| Formula | Space group | Method | Remark | Result |
|---|---|---|---|---|
| CaLaPdCu | Amm2 | DFT-r2SCAN | metallic, and in good metals electrons carry most of the heat | electronic thermal conductivity by Wiedemann Franz at 300 K 21 W/(m K); bulk over shear modulus 2.74; longitudinal sound speed 3.65 km/s; transverse sound speed 1.81 km/s; mean sound speed 2.03 km/s; Debye temperature 208 K; minimum lattice thermal conductivity 0.48 W/(m K) |
| Tb5Dy3N8 | R-3m | DFT-HSE06 | 4f levels left out | calculated band gap 0.8 eV |
| Ba3PtSe2 | Immm | r²SCAN+rVV10 | - | hole mass (along b) 0.89 m_e; hole mass (along c) 0.92 m_e; hole mass (along a) 1.2 m_e |
| RhH2F6 | C2/c | r²SCAN+rVV10 | - | mean electron mass 36.00 electron masses |
| RbSeF6 | R-3m | r²SCAN shifted to the HSE06 gap | - | calculated onset above band gap 0.03 eV; onset of direct absorption at 10 per μm 1.92 eV; direct absorption at 589 nm 0.47 per μm; efficiency of an ideal solar cell 0.5 μm thick by direct absorption 9.5 % |
| MnBe2 | P63/mmc | DFT-r2SCAN | - | bulk modulus 104 GPa |
| MgHgP2O7 | P-1 | r²SCAN shifted to the HSE06 gap | - | refractive index at 589 nm (at 37° from c) 1.73; refractive index at 589 nm (at 27° from a) 1.79; refractive index at 589 nm (at 17° from b) 1.80 |
| C20H28Ag2N4O10S2 | P-1 | r²SCAN+rVV10 | - | distance to the next valence band 0.29 eV |